Simulation summary

Y4N2STeSe (Cm) by HSE (remark: doubtful: it includes the strain energy of another functional's geometry) → mixing energy relative to Y$_4$N$_2$STe$_2$ and Y$_4$N$_2$SSe$_2$ in the C2/m structure 7.785 meV per atom